| Crystal | Symmetry | System | Theory | Mean outward NN displacement Δr around the defect [Å] | Maximum atomic displacement in the host lattice [Å] |
|---|---|---|---|---|---|
| CeNi2Si2 | I4/mmm | neutral Si vacancy, 25-atom cell | DFT (r2SCAN) | 0.234 | 0.285 |
| RuPtAl2 | P4/mmm | neutral Al_Ru, supercell of 32 atoms | DFT (r2SCAN) | 0.074 | 0.080 |
| ordered W0.5Mo0.5Si0.5Ge1.5 | Cm | neutral V_Ge (next to 3 Ge, 3 Mo, 2 Si and 2 W), supercell of 36 atoms | DFT (r2SCAN) | -0.047 | 0.289 |
| SnGeSi4N8 | I-4 | neutral Ge-on-Si antisite, 28-atom cell | hybrid DFT (HSE06) | 0.088 | 0.097 |
| La2Ni3Zn5 | P-4m2 | neutral V_Ni (5-fold site), supercell of 30 atoms | DFT (r2SCAN) | -0.081 | 0.364 |
| La2CN3Cl | Cmmm | neutral V_Cl, supercell of 28 atoms | hybrid DFT (HSE06) | -0.007 | 0.109 |
| InGa4AlSb6 | Pm | neutral Ga_Sb (site 5 of 6), supercell of 24 atoms | DFT (r2SCAN) | -0.149 | 0.160 |
| Sr5Ge2Sb | Fmmm | neutral Ge-on-Sb antisite, 32-atom cell | DFT (r2SCAN) | -0.056 | 0.093 |
| SnSi5C6 | Pmm2 | neutral C vacancy (site 1 of 4), 72-atom cell | DFT (r2SCAN) | -0.032 | 0.211 |
| In2PAs | P3m1 | neutral As vacancy (site 1 of 4), 48-atom cell | DFT (r2SCAN) | -0.362 | 0.403 |
| In2Ga6P7As | Cm | neutral In vacancy (next to 4 P), 32-atom cell | DFT-PBEsol | -0.250 | 0.317 |
| CaTiIr2Ge | I-4m2 | neutral Ti vacancy, 25-atom cell | DFT (r2SCAN) | -0.011 | 0.135 |
| Ga3Al3PSb5 | Pmm2 | neutral Sb vacancy (site 3 of 5), 24-atom cell | DFT (r2SCAN) | -0.261 | 1.157 |
| Na2TiF6 | P-31m | neutral Na vacancy, 27-atom cell | DFT (r2SCAN) | 0.125 | 0.457 |
| HfMnPd14 | P4/mmm | neutral Mn_Pd (site 2 of 5), supercell of 32 atoms | DFT-PBEsol | -0.017 | 0.018 |
| MgCo6SbAs3 | P-6m2 | neutral Mg_Co (4-fold site), supercell of 33 atoms | DFT (r2SCAN) | 0.180 | 0.201 |
| Pd4GeSe8 | I-4m2 | neutral Ge_Se (3-fold site), supercell of 26 atoms | DFT (r2SCAN) | 0.007 | 0.348 |
| YZnAsO | R-3m | neutral V_As, supercell of 32 atoms | DFT (r2SCAN) | -0.271 | 0.295 |
| SrMnBi2 | C2 | neutral Bi vacancy (8-fold site), 32-atom cell | DFT-PBEsol | -0.020 | 0.631 |
| ScFe4Ga4Al4 | I4/mmm | neutral Fe vacancy, 26-atom cell | DFT-PBEsol | -0.010 | 0.084 |
| Gd2Si2O7 | C2/m | neutral V_O (site 3 of 3), supercell of 33 atoms | DFT-PBEsol | -0.045 | 0.604 |
| TaPtS2Se2 | P3m1 | neutral Pt_Ta, supercell of 24 atoms | r2SCAN+rVV10 | -0.026 | 0.288 |
| CaF2 | P-62m | neutral V_Ca (site 1 of 2), supercell of 27 atoms | DFT (r2SCAN) | 0.130 | 0.210 |
| CdSn5Se6 | C2/m | neutral V_Se (site 1 of 2), supercell of 36 atoms | DFT (r2SCAN) | -0.252 | 1.374 |